* SiO2(101) (α-cristobalite, 4.9 single silanols/nm²), reaction Si-O-H* + GaMe3 → Si-O-GaMe2* + CH4 (next cycle's ligand exchange; following O-H* + SiCl4 → O-SiCl3* + HCl and then O-SiCl3* + H2O → O-SiCl2(OH)* + HCl and then O-SiCl2(OH)* + H2O → O-SiCl(OH)2* + HCl and then O-SiCl(OH)2* + H2O → O-Si(OH)3* + HCl; the grafted Si is bonded to one O of the surface), lateral cell size 1.63 nm²: transition-state theory on r²SCAN+rVV10 (remark: this method missed its lab check on barriers) log10 of the first-order rate constant in s⁻¹ for barrier crossing from the adsorbed state at 300 °C 7.2, log10 of the first-order rate constant in s⁻¹ for barrier crossing from the adsorbed state at 400 °C 8.0